Computed values

| crystal | symmetry | system | functional | result |
|---|---|---|---|---|
| BAs | F-43m, No. 216 | sheared along [11-2] on (111), cell otherwise free to relax | DFT-r2SCAN | distance between the B-As neighbours that the load stretches most (at 17.5% shear strain) 2.106 Å; distance between the B-As neighbours that the load stretches most (at 21% shear strain) 2.119 Å; distance between the B-As neighbours that the load stretches most (at 24.5% shear strain) 2.132 Å; distance between the B-As neighbours that the load stretches most (at 28% shear strain) 2.147 Å; distance between the B-As neighbours that the load stretches most (at 31.5% shear strain) 2.163 Å; distance between the B-As neighbours that the load stretches most (at 35% shear strain) 2.180 Å |
| GaAs | F-43m, No. 216 | ordered B-for-Ga substitution (1 per 8 Ga sites), F-43m Ga7BAs8 cell, zero net charge, [111] tensile loading, transverse and shear stresses relaxed | DFT-r2SCAN | distance between the B-As neighbours that the load stretches most (at 10% tensile strain) 2.934 Å |